First-principles data

CHNH* → HCN* + H* reaction on RuAl(110) by non-spin-polarized r2SCAN+rVV10//rev-vdW-DF2 in VASP (remark: the same calculation in rev-vdW-DF2 missed its lab check; these minima needn't be the lowest) => forward energy barrier measured from the nearest reactant-side minimum along the reaction path 1.243 eV, reverse reaction barrier, E_b,rev, from the minimum reached by downhill relaxation from the TS to the product side 1.563 eV
reaction Hacac* → acac* + H* on CoSi2(110), Hacac: acetylacetone (enol), acac: acetylacetonate by non-spin-polarized r2SCAN+rVV10//rev-vdW-DF2 in VASP (remark: the same calculation in rev-vdW-DF2 missed its lab check; these minima needn't be the lowest) => forward energy barrier measured from the nearest reactant-side minimum along the reaction path 0.443 eV, reverse reaction barrier, E_b,rev, from the minimum reached by downhill relaxation from the TS to the product side 1.020 eV
Hf(NH2)Cl* → Hf(NH)Cl* + H* reaction on HfN(100) by non-spin-polarized r2SCAN+rVV10//rev-vdW-DF2 in VASP (remark: the same calculation in rev-vdW-DF2 missed its lab check; these minima needn't be the lowest) => forward energy barrier measured from the nearest reactant-side minimum along the reaction path 0.824 eV, reverse reaction barrier, E_b,rev, from the minimum reached by downhill relaxation from the TS to the product side 1.752 eV